Computed values

With r2SCAN+DMFT on the frontier bands at 600 K, paramagnetic, we obtain for monoclinic SrCaCrTiO6 (No. 7) (bands: r2scan, kelvin: 600) a long-lived μ_loc (DMFT, frontier bands) of 2 Bohr magnetons.
Calculations on MoAsO4 (Cc) with r2SCAN+DMFT on the frontier bands at 600 K, paramagnetic yield a long-lived μ_loc (DMFT, frontier bands) of 0.90 Bohr magnetons.